Simulation summary

Crystal & Case & Method & Remark & Zn 1s binding energy shift without final-state effects, relative to the Zn average in the defect-free film [eV] & Initial-state ΔBE(Zn 1s) vs. the same atom without the defect [eV] \\
\hline
amorphous InGaZnO4 & Zn atom (bonded to 4 O; 2.33 Å from the defect) at interstitial H (charge -1; as H on metal; nearest metals Ga at 1.8 Å, In at 2.0 Å, Zn at 2.3 Å, Ga at 2.9 Å and In at 3.2 Å) & r²SCAN & not checked against measurements; a learned potential made the glass; usually not the lowest form at this charge; includes a lasting rearrangement of the glass; without the cell's charged background, about 0.2 eV higher per unit of positive charge; with the core hole its sign may differ & 0.02 & 0.01 \\